Formula	Symmetry	Theory	Result
Ba$_2$SrSnS$_4$	Imma, No. 74	r2SCAN+rVV10	formation energy per atom -1.9 eV per atom
LiMgPtGe	F-43m	r2SCAN	reflectance at a wavelength of 450 nm 33 %; reflectance at a wavelength of 550 nm 12 %; reflectance at a wavelength of 633 nm 51 %; reflectance at a wavelength of 650 nm 59 %
Zr$_5$H$_8$	I4/m, No. 87	r2SCAN	⟨q$_{Bader}$⟩(Zr) 1.35 e; ⟨q$_{Bader}$⟩(H) -0.81 e
ordered Hf$_{0.5}$Zr$_{0.5}$In	Cmmm, No. 65	r2SCAN	interband part of Im ε(ω) at a photon energy of 3 eV 16; interband part of Im ε(ω) at a photon energy of 5 eV 12
AlNbO4	C2/m	r2SCAN	aluminum 3p occupation number per atom 0.6; centroid of the occupied Al 3p PDOS (E$_{VBM}$ = 0) -4.10 eV; niobium 4d occupation number per atom 2.5; centroid of the occupied Nb 4d PDOS (E$_{VBM}$ = 0) -3.99 eV; oxygen 2p occupation number per atom 4.9; centroid of the occupied O 2p PDOS (E$_{VBM}$ = 0) -2.77 eV
MgHfRhPd	F-43m, No. 216	r2SCAN	⟨q$_{Bader}$⟩(Mg) 1.58 e; ⟨q$_{Bader}$⟩(Hf) 1.68 e; ⟨q$_{Bader}$⟩(Rh) -1.77 e; ⟨q$_{Bader}$⟩(Pd) -1.49 e
Y$_3$AuZn$_2$	P4/mmm, No. 123	r2SCAN	perceptual lightness L* 75; a* coordinate in CIELAB color space -1; CIELAB yellow-blue coordinate b* 4; C* value in CIELAB color space 4
BaPt$_3$Ga$_2$	P6/mmm, No. 191	r2SCAN	DOS at the Fermi level (SOC included) 0.28 per eV per atom